Simulation summary

Within r2SCAN meta-GGA, CdIn2GeSb3As [Cm] is found to have an average volume per atom of 32 Å^3/atom.
FrYSe2 [R-3m] (-0.8% strain applied along the [11-20] axis) was studied in GGA-PBEsol, where its average volume per atom equals 32 Å^3/atom.
Within HSE06 hybrid DFT, LiN3 [R-3m] is found to have an average volume per atom of 11 Å^3/atom.
Within PBE0, GaAl4N2P3 [I-4m2] is found to have an average volume per atom of 16 Å^3/atom.
Na3AuC4N4 [R3c] was studied in HSE06 hybrid DFT, where its average volume per atom equals 17 Å^3/atom.
CsTlY2Se4 [P-6m2] was studied in PET-OMAD-S (machine-learned potential), where its average volume per atom equals 29 Å^3/atom.
Within GGA-PBEsol, V2Fe [Cmcm] is found to have an average volume per atom of 12 Å^3/atom.
Within GGA-PBEsol, Hg2Ga2O5 [R3m] is found to have an average volume per atom of 13 Å^3/atom.
MoRh2 [Cmcm] was studied in r2SCAN+rVV10, where its average volume per atom equals 14 Å^3/atom.
Within r2SCAN meta-GGA, NbFeNiSi2 [I-4m2] is found to have an average volume per atom of 13 Å^3/atom.
Y2GaAl [Fm-3m] was studied in r2SCAN meta-GGA, where its average volume per atom equals 23 Å^3/atom.
Within MACE-MPA-0 (machine-learned potential), MgHgS2 [C2/m] is found to have an average volume per atom of 23 Å^3/atom.
Within LAK, CdSiAs2 [P-4m2] is found to have an average volume per atom of 25 Å^3/atom.
Within r2SCAN meta-GGA, Ti4C3 [C2/m] is found to have an average volume per atom of 12 Å^3/atom.
Within LAK, Sc2InN3 [P-3m1] ((0001) biaxial strain, ε = -1.2%) is found to have an average volume per atom of 12 Å^3/atom.
As2GeO5 [Cmc21] was studied in r2SCAN meta-GGA (remark: doubtful: two programs disagree under PBEsol), where its average volume per atom equals 15 Å^3/atom.
Within GGA-PBEsol, Sr3CaS3O [P4/mmm] is found to have an average volume per atom of 24 Å^3/atom.
SrYZn2Si2 [P-3m1] was studied in DFT-LDA, where its average volume per atom equals 20 Å^3/atom.
ScPt2In [P4/mmm] was studied in HSE06 hybrid DFT, where its average volume per atom equals 18 Å^3/atom.
Rb2SrCd2S4 [C2/m] ((001) biaxial strain, ε = +1%) was studied in r2SCAN meta-GGA, where its average volume per atom equals 29 Å^3/atom.
Within HSE06+D3(BJ), Ga5N4 [R-3m] is found to have an average volume per atom of 10 Å^3/atom.
K2NaVO8 [I-42m] was studied in GGA-PBEsol, where its average volume per atom equals 13 Å^3/atom.
Mg3Co4Si4 [I-43m] was studied in MS-B86bl, where its average volume per atom equals 15 Å^3/atom.
YCdNS [R-3m] was studied in HSE06+D3(BJ), where its average volume per atom equals 19 Å^3/atom.
Within WC, Ti2Nb [I4/mmm] is found to have an average volume per atom of 17 Å^3/atom.
Within r2SCAN meta-GGA, Sn3Si2Ge [Imm2] is found to have an average volume per atom of 28 Å^3/atom.
Within r2SCAN meta-GGA, LiCdCl3 [Pm-3m] is found to have an average volume per atom of 27 Å^3/atom.
CdY2Ag [P4/mmm] ((001) biaxial strain, ε = +2.4%) was studied in mBEEF, where its average volume per atom equals 26 Å^3/atom.
Within PET-OMAD-S (machine-learned potential), MgZnHg2S4 [I-42m] is found to have an average volume per atom of 23 Å^3/atom.
Within r2SCAN meta-GGA, BaPtO3 [Cmcm] is found to have an average volume per atom of 14 Å^3/atom.
Within r2SCAN meta-GGA, CdN6 [C2] (under 15 GPa pressure) is found to have an average volume per atom of 11 Å^3/atom.
Within GGA-PBEsol, In3Pb [Pm-3m] is found to have an average volume per atom of 27 Å^3/atom.